According to HSEsol, Al$_{2}$PtIrMg$_{4}$ (P$\bar{6}$m2) ((0001) in-plane biaxial strain of +2%) has a density of states within about 0.2 eV of the Fermi level of 0.367 states/eV per atom.
According to Stillinger-Weber (force field), zinc monosulfide (ZnS) (P6$_{3}$mc) ((0001) in-plane biaxial strain of +3%) has an energy relative to the unstrained cell of 10.62 meV/atom and a mean in-plane stress, positive in tension of 3.079 GPa.
According to PET-OMat-S (machine-learned potential), Ni$_{3}$CoHf$_{4}$Ge$_{4}$ (I$\bar{4}$2m) ((001) in-plane biaxial strain of +2%) has a volume of 16 Å³/atom.
According to r2SCAN, Ir2AgCuAl6 (P3m1) has a density of 7.560 g/cm³, a mean distance to the nearest neighbour of 2.499 Å, a lattice constant a of 4.176 Å, a lattice constant c of 10.44 Å and a mean distance from the Ir site to its 11 nearest neighbours of 2.671 Å.